Crystal; Space group; Functional; Remark; E_mix (ref. Ba4SbTe2Cl and Ca4SbTe2Cl, both I4/mmm) [meV/atom]
Ba3CaClSbTe2; #71; HISS+SOC; doubtful: it includes the strain energy of another functional's geometry; 38.10